DFT results

hydroxyl-covered monoclinic HfO2(-111) with OH densities of 2.3 nm⁻² (terminal) and 2.3 nm⁻² (bridging), surface Hf atom (bonded to 6 O, and to O of the adsorbate; 1.6 Å below the adsorbate-free surface's top heavy atom) beside the adsorbed product of the step O-Sn(NMe2)3* + H2O → O-Sn(NMe2)2(OH)* + HNMe2 (earlier: Sn(NMe2)4 binds at O-H and loses NMe2 as HNMe2), coverage 0.76 per nm² | PBEsol ΔSCF on r2SCAN+rVV10 geometries (remark: its lab check passed, but had no case like this; the product may have lower forms; less sure for a transition metal in a compound) | Hf 4f7/2 core-level shift with respect to the substrate line: 0.17 eV